| Formula | Symmetry | Case | Functional | Remark | Dipole moment per step-edge period μ_step (positive for a work function decrease) [D] |
|---|---|---|---|---|---|
| Ti | P6₃/mmc, #194 | loosely packed step along the [1-100] direction on the (0001) facet, vicinal (1 1 -2 11), 8.0 Å terraces, step height 1 ML, no reconstruction, avg. of 2 alternating steps | RPBE on rescaled PBEsol geometries | such dipoles came out smaller than the few measured ones | 0.745 |